{"formula": "wurtzite GaN", "sg": "P63mc", "case": "Li on Ga's site next to O on N's site, charge +1, spin 1, about C1 symmetry, nucleus: Ga with 4 N at 1.92 to 1.95 Å, 1.95 Å from the atom with the most spin", "xc": "DD-PBE0 on HSE06 geometries", "remark": "the isotropic part lacks core polarization", "gallium-69 contact hyperfine constant [MHz]": -49.7, "anisotropic part (A∥ − a_iso)/2 of the ⁶⁹Ga hyperfine interaction [MHz]": 0.88}
{"formula": "4H-silicon carbide", "sg": "P6_3mc", "case": "pair made of Be on the Si site and interstitial F, energetically preferred configuration in each charge state", "xc": "DFT (r2SCAN)", "remark": "the pair may not be bound; not checked against measurements", "P_min (q = -3, EF at VBM), lowest principal value of the elastic dipole tensor Pij (P > 0 for expansion) [eV]": 8.0, "elastic dipole tensor, middle principal component, q = -3, EF at VBM, positive if the defect expands the lattice [eV]": 10.5, "most positive principal value of the elastic dipole tensor for charge state -3, Fermi level pinned at the VBM (positive for an expansive defect) [eV]": 20.9}
{"formula": "amorphous gallium zinc oxide with an atomic Ga:Zn ratio of 5:1", "case": "Ga atom (bonded to 4 O; 2.82 Å from the defect) at interstitial H (charge -1; as H on metal; nearest metals Zn at 1.6 Å, Ga at 1.8 Å, Ga at 2.7 Å, Ga at 2.8 Å and Ga at 2.8 Å)", "xc": "DFT (r2SCAN)", "remark": "such values missed their lab check; a learned potential made the glass; usually not the lowest form at this charge", "⁷¹Ga C_Q [MHz]": 10.9, "EFG asymmetry parameter η": 0.08}
{"formula": "Nb4N3", "sg": "I4/mmm", "case": "Re on the Nb site, most stable of the symmetry-inequivalent sites", "xc": "DFT (r2SCAN)", "Re Bader charge [e]": 0.49, "local magnetic moment on Re [μ_B]": 0, "V_rel [Å3]": -2.7, "shortest Re-N interatomic distance [Å]": 2.11}
{"formula": "H transfer from adsorbed N2H4 to the surface, leaving adsorbed NH2NH, on Ir(211) already bearing 1.6 MeCp ligands per square nanometer", "case": "surface cell area 1.82 nm²", "xc": "rev-vdW-DF2", "remark": "not checked against measurements", "reaction energy E_rxn, non-interacting separate adsorbates [eV]": -0.67}
{"formula": "thermal ALD TiSi2 from Ti(C6H6)2 + SiHCl3 + H2 (in that order) on Si/Ti-terminated C54-TiSi2(131), a < b < c convention", "case": "doses: 10 Pa for 2 s then 100 Pa for 10 s then 100 Pa for 10 s, with 5 s purges", "xc": "a mean-field microkinetic model on optB88-vdW//rev-vdW-DF2 (worse than guessing on published processes)", "remark": "this model missed its lab check; the model has no sink for the precursor's carbon, so any that stays limits growth; some by-products' volatility is assumed; no growth of TiSi2, with solid TiC favoured; that may be false, as this functional puts deposition too far uphill", "net growth per cycle of silicon at a deposition temperature of 300 °C [atoms/nm²]": -0.075, "net growth per cycle of titanium at a deposition temperature of 300 °C [atoms/nm²]": -0.038}
{"formula": "N dangling bond backed by three Ga, with the N replaced by S, near the SiO2/polar Al0.25Ga0.75N interfaces", "case": "N-face Al0.25Ga0.75N(000-1)/SiO2, interface no. 2, 1.1 Å on the Al0.25Ga0.75N side", "xc": "hybrid DFT (HSE06)", "remark": "one site in one model", "total spin magnetic moment (q = 0) [μ_B]": 0.00, "nearest-neighbor distance of the S atom, to Ga, charge state 0 [Å]": 2.192, "IAO atomic charge of S for the defect in charge state 0 [e]": -0.15}
{"formula": "oxo-transfer reaction Ru(CH2CHCHCH2)(CO)2 + N2O → RuO(CH2CHCHCH2)(CO)2 + N2 in the gas phase", "xc": "r2SCAN-D4//ωB97X-D3(BJ)", "remark": "the same calculation in ωB97M-V missed its lab check on activation energies; a far lower saddle may exist", "enthalpy of the singlet transition state relative to the separated reactants at 298 K [kJ/mol]": 97.4}
{"formula": "tantalum disilicide (TaSi2)", "sg": "P6_222", "case": "nitrogen trapped by the tantalum vacancy", "xc": "r2SCAN+rVV10 on rescaled r2SCAN geometries", "remark": "not checked against measurements", "log₁₀(N_vac/N_host) for a trapped N fraction of 0.5 at T = 100 °C": -14.6, "log₁₀(N_vac/N_host) for a trapped N fraction of 0.5 at T = 400 °C": -8.4, "log₁₀(N_vac/N_host) for a trapped N fraction of 0.5 at T = 800 °C": -5.5}
{"formula": "single Re atom adsorbed on Cu(110)", "xc": "DFT (PBEsol)", "remark": "the same calculation in r2SCAN+rVV10 missed its lab check on metal adatoms; the adatom is metastable, as it's lower once it enters or rearranges the surface; functionals disagree on its spin", "energy of adsorption from the free atom (negative for stable adsorption) [eV]": -4.600}
{"formula": "bare alpha-MoO3(010)", "case": "ligand transfer O* + CH3COCl → O-CO(CH3)* + Cl*, which hands Cl to a top Mo atom (originally bonded to 6 O), 1.29 nm² surface cell", "xc": "r2SCAN+rVV10", "remark": "not checked against measurements; the slab may be too thin", "forward activation barrier starting from the adsorbed reactant [eV]": 1.29, "transition-state energy relative to the separated reactants [eV]": 0.88, "reverse reaction barrier [eV]": 0.66, "overall energy barrier (largest energy rise from any state to any later state) [eV]": 1.29}
{"formula": "tetragonal polymorph of Hf0.5Zr0.5O2 (P42/nmc) with 3.12% of its cation sites taken by Si and 3.12% by Ce", "case": "fully relaxed, single Hf15Zr15SiCeO64 SQS", "xc": "r2SCAN+rVV10", "remark": "the tetragonal cell is distorted, and is tetragonal only on average", "density (ρ) [g/cm3]": 8.092, "effective polar phonon frequency [cm⁻¹]": 225}
{"formula": "α-germanium selenide", "case": "Cd on the Ge site", "xc": "DD-RSH-CAM", "r_min(Cd–Se), charge state q = 0 [Å]": 2.69, "Δr(Cd) from the lattice site, q = 0 [Å]": 0.45, "r_min(Cd–Se), charge state q = -1 [Å]": 2.76, "Δr(Cd) from the lattice site, q = -1 [Å]": 0.43, "r_min(Cd–Se), charge state q = -2 [Å]": 2.79, "Δr(Cd) from the lattice site, q = -2 [Å]": 0.48}
{"formula": "amorphous indium gallium oxide with an atomic In:Ga ratio of 2:1", "case": "O atom (of a hydroxyl; neighbours In at 2.15 Å (which has 6 O), In at 2.16 Å (6 O); H at 0.969 Å; 0.97 Å from the defect) at interstitial H (charge +1; as a hydroxyl; nearest metals In at 2.5 Å, In at 2.6 Å, In at 2.8 Å, Ga at 2.9 Å and In at 3.0 Å), broadening = 1 eV, energy calibrated to expt. ZnO peak", "xc": "LAK with a full core hole on r2SCAN geometries", "remark": "not checked against measurements; a learned potential made the glass; includes a lasting rearrangement of the glass", "absolute height of the 1st of 3 peaks in the oxygen K-edge absorption spectrum [Mb]": 1.35, "O K-edge absorption cross section at the 2nd of 3 peaks [Mb]": 0.67, "O K-edge absorption cross section at the 3rd of 3 peaks [Mb]": 0.45}
{"formula": "Si–F bond cleavage in Si(OH)3-F by H2O in aqueous solution", "case": "extra explicit H2O: 2, medium: pure water, mechanism: associative", "xc": "ωB97M-V/SMD//B3LYP-D4", "remark": "this method missed its lab check", "gas-phase electronic component of the free-energy barrier at 25 °C [kJ/mol]": 13.0, "continuum solvation contribution to ΔG‡ at 25 °C [kJ/mol]": 3.5, "zero-point energy contribution to the Gibbs free energy of activation at 25 °C [kJ/mol]": 12.0, "thermal enthalpy correction to ΔG‡ (excluding ZPE) at 25 °C [kJ/mol]": -8.1, "entropic component of the activation free energy (−TΔS, 25 °C) [kJ/mol]": 57.6}
{"formula": "reaction Ni(Me-amd)* → Ni* + Me-amd* on Al-terminated Ni2Al3(10-11)", "case": "Me-amd: N,N'-dimethylacetamidinate", "xc": "harmonic transition-state theory on rev-vdW-DF2", "remark": "this method missed its lab check on barriers", "log10 of the forward rate coefficient in s⁻¹ at 200 °C": 6.4, "log10 of the forward rate coefficient in s⁻¹ at 300 °C": 7.4, "log10 of the forward rate coefficient in s⁻¹ at 400 °C": 8.2, "300 °C reverse rate constant per site at unit coverages, log10(k/s⁻¹)": 5.2}
{"formula": "β-gallium oxide", "case": "pair made of F on the O site and Ti on the Ga site, charge +1, spin 1/2, on the O site with 3 Ga at a mean 1.91 Å and the Ga site with 6 O at a mean 2.00 Å, about C1 symmetry, nucleus: Ti with 5 O at 1.95 to 2.14 Å and 1 F at 2.14 Å, part of the defect and with the most spin", "xc": "DD-PBE0 on HSE06 geometries", "remark": "transition-metal guests' couplings missed their lab check; much of the isotropic part may be the PAW potential's error; the orbital term is left out, and may be large", "⁴⁷Ti isotropic hyperfine coupling constant [MHz]": 45.4}
{"formula": "rutile tin dioxide", "sg": "P4_2/mnm", "case": "pair made of Ga on the Sn site and an O vacancy defect, charge +2, spin 1/2, about Cs symmetry, nucleus: Sn with 6 O at 2.04 to 2.10 Å, 4.85 Å from the atom with the most spin, mean of 2 alike", "xc": "DD-PBE0 on HSE06 geometries", "Voronoi atomic spin population ρ [electrons]": 0.000}
{"formula": "3H-decorated Si vacancy near the Si2N2O/Si(001) interface", "case": "3.5 Å deep in Si, measured from interface 1", "xc": "hybrid DFT (HSE06)", "remark": "one site in one model; a broken-symmetry spin state; includes a wider rearrangement of the stack; not checked against measurements", "EB (positive = exothermic binding) from 3 atomic H, same charge 0 on both sides of the reaction [eV]": 10.21}
{"formula": "As2Se3 with an amorphous structure", "case": "one CH4 molecule, lowest-energy site in one cell, centered 2.97 Å from the nearest atom of the pristine glass, shortest contact H–Se 2.78 Å", "xc": "r2SCAN on r2SCAN+rVV10 geometries", "remark": "not checked against measurements; a learned potential made the glass", "binding energy of the dissolved species in the host (free gas as zero, negative if bound) [eV]": 0.17}
{"formula": "amorphous Ga-Zn oxide (Ga:Zn = 1:1)", "case": "O atom (bonded to 3 Ga; 3.69 Å from the defect) at interstitial H (charge -1; as H on metal; nearest metals Ga at 1.6 Å, Zn at 2.1 Å, Ga at 2.9 Å, Zn at 3.0 Å and Zn at 3.3 Å)", "xc": "DFT (r2SCAN)", "remark": "such values missed their lab check; a learned potential made the glass; usually not the lowest form at this charge", "¹⁷O quadrupole coupling C_Q (eQV_zz/h) [MHz]": 4.33, "EFG asymmetry parameter η": 0.65}
{"formula": "polar orthorhombic (Pca21) HfO2 with Y on 6.25% of the cation sites and compensating vacancies on 1.56% of the O sites", "case": "(111) film at -3% biaxial strain, one quasi-random Hf30Y2O63 cell, uniform polarization reversal with oxygen crossing the cation planes, through Pbcm", "xc": "HSE06 on r2SCAN+rVV10 geometries", "remark": "not checked against measurements", "energy barrier to polarisation reversal, ΔEb [meV per formula unit]": 167.7}
{"formula": "hydroxylated m-ZrO2(-111) slab with 4.5 bridge-bonded OH per nm² of surface", "case": "F atom (bonded to C; one of 3 alike) of intact adsorbed CF3COOH, coverage 0.75 × 10¹⁴ cm⁻²", "xc": "r2SCAN ΔSCF on r2SCAN+rVV10 geometries", "remark": "its lab check passed, but had no case like this; at best metastable, as a reacted form is lower; a bond of the surface opens", "F 1s core-level binding energy (CLBE, from the surface's pre-adsorption vacuum level, aligned to one measured peak) [eV]": 692.65}
{"formula": "surface reaction SiBr2CH3(a) → CH3(a) + SiBr2(a) on ZrSi2(021) terminated by Si (cell with c < a < b)", "xc": "RPBE//rev-vdW-DF2", "activation energy from the adsorbed reactant [eV]": 1.70}